First-principles data

* IrO2 (P42/mnm), N migration by the interstitial mechanism, at rest N takes a site of O and pushes that atom out, under 1 bar of N2, as if the solution stayed dilute and no compound formed: r2SCAN+rVV10 + harmonic transition-state theory on rescaled r2SCAN geometries and vibrations (remark: not checked against measurements) log10 of the permeability in atoms/(m s) (100 °C) -66.3, log10 of the permeability in atoms/(m s) (400 °C) -28.6, log10 of the permeability in atoms/(m s) (800 °C) -11.0
* monoclinic zirconia (P2₁/c), Pb_Zr, net spin 1 μB at charge -1 and 0 μB at charge -2: HISS (remark: one charge is never the lowest (negative U); such values missed their lab check) relaxation energy (charge -1, from the geometry of charge -2) 1.11 eV, Huang Rhys factor (charge -1, from the geometry of charge -2) 20, effective phonon energy (charge -1, along the -1/-2 configuration coordinate) 51 meV, relaxation energy (charge -2, from the geometry of charge -1) 1.15 eV, Huang Rhys factor (charge -2, from the geometry of charge -1) 21, effective phonon energy (charge -2, along the -1/-2 configuration coordinate) 49 meV